| Crystal | Space group | Theory | Result |
|---|---|---|---|
| RbK₂TcO₄ | I-42m | DFT (r2SCAN) | electron effective mass m* 2.10 m0 |
| W₆PCl₁₇ | C2 | r2SCAN+U+rVV10 | net magnetic moment μ 0.00 μB per atom |